At the r2SCAN+rVV10 level, the etch step (*Ge)2(*GeCl)SiCl → the surface without it + SiCl2(g) (SiCl2 leaving, with its neighbour's Cl; Ge in place of three of the site's Si neighbours) on Si(100)-(2×1) surface with every surface dimer terminated by one Cl per atom (1.18 nm² cell) shows a silicon-chlorine distance in the transition-state geometry, for the bond that forms of 2.07 Å, an interatomic Ge-Cl distance in the activated complex (bond cleaved by the reaction) of 4.71 Å, a length of the shortest of 3 scissile Si-Ge bonds in the transition-state geometry of 2.89 Å, a length of the longest of 3 scissile Si-Ge bonds in the transition-state geometry of 4.59 Å and a lower bound on the imaginary frequency of the transition state of 32 cm-1.